Computed values

crystal, symmetry, case, method, remark, overall energy of reaction per atom etched [eV]
"fluorinated α-Al2O3(0001), with 10.2 F per nm²", -, "reaction Al* + 3 F* + 3 CH4(g) → Al vacancy + Al(CH3)3(g) + 3 HF(g) at a top Al atom (originally bonded to 3 F and 3 O), in a rebuilt form of the surface, 1.37 nm² cell", ωB97M-V//r2SCAN+rVV10, "r2SCAN+rVV10 missed its lab check on which materials etch; the starting site has a lower form; the surface has many rebuilt forms, and lower ones may exist", 10.36
amorphous HfF4, -, "reaction Hf* + 4 F* + pyridine(g) → Hf vacancy + HfF4(py)(g) (py = pyridine) at a top Hf atom (originally bonded to 6 F), 1.39 nm^2 surface supercell", rev-vdW-DF2//r2SCAN+rVV10, not checked against measurements; one site of one small amorphous model, 1.17
fivefold-coordinated site on the α-AlF3 (01-12) surface, -, "reaction Al* + 3 F* + 3 HBr(g) → Al vacancy + AlBr3(g) + 3 HF(g) at a top Al atom (originally bonded to 5 F), 1.92 nm^2 surface supercell", rev-vdW-DF2//r2SCAN+rVV10, r2SCAN+rVV10 missed its lab check on which materials etch, 5.49
bulk crystalline MgF2, P42/mnm, etch reaction MgF2(s) + 2 HNMe2(g) → Mg(NMe2)2(g) + 2 HF(g), ωB97M-V//r2SCAN+rVV10, only r2SCAN+rVV10 has a lab check's verdict, 7.06